Computed values

| crystal | symmetry | system | method | result |
|---|---|---|---|---|
| KGaTe2 | Cccm | - | WC | harmonic mean of the directional hole effective masses 0.944 mₑ |
| ordered Hg0.2Zn0.8Te | R3m | uniaxial strain ε = +1% along [0001] | r2SCAN meta-GGA | harmonic mean of the directional hole effective masses 0.236 mₑ; energy relative to the unstrained structure 0.669 meV per atom; σ (uniaxial, tension positive) 0.767 GPa |